First-principles data

| compound | case | method | remark | E$_{TS}$ − E(separated reactants) [eV] | E$_{TS}$ − E$_{IS}$, with the adsorbed state as initial state (IS) [eV] |
|---|---|---|---|---|---|
| pristine Cu(111) | reaction [C4H9S]* + Hf(MeCp)2Me(OMe) → Me* + [C4H9S]Hf(MeCp)2(OMe) (Hf(MeCp)2Me(OMe) = methoxo(methyl)bis(methylcyclopentadienyl)hafnium) at a full inhibitor layer of butanethiol (bound by BuSH → C4H9S* + ½ H2; 6.1 per nm²), less one molecule per cell,, 1.48 nm² cell | optB88-vdW//r²SCAN+rVV10 | not checked against measurements; from a constrained structure, not a true saddle | 3.43 | 4.38 |